First-principles data

We ran r2SCAN meta-GGA on Al₂Si₂O₇ in C2/m and found that its magnetic moment is 0.00 μB per atom. When La₁₆Mo₇O₄₄(SO₄) in Cm is calculated with HSE06 hybrid DFT, the magnetic moment is 0.00 μB per atom. When Zn₈CrTi₇N₁₆ in P1 is calculated with r2SCAN meta-GGA (remark: the magnetic order is undecided), the magnetic moment is 0.06 μB per atom. When In2Bi in P63/mmc is calculated with DFT-LDA, the magnetic moment is 0.00 μB per atom. When RhPt₂ in Immm is calculated with r2SCAN meta-GGA, the magnetic moment is 0.68 μB per atom. When half-Heusler LiMgBi in F4̄3m is calculated with r2SCAN+rVV10, the magnetic moment is 0.00 μB per atom. When Ti₅Ga₃ in I4/mcm is calculated with r2SCAN meta-GGA (remark: the magnetic order is undecided), the magnetic moment is 0.00 μB per atom. When Ba₂AgCd in Amm2 is calculated with r2SCAN meta-GGA, the magnetic moment is 0.00 μB per atom.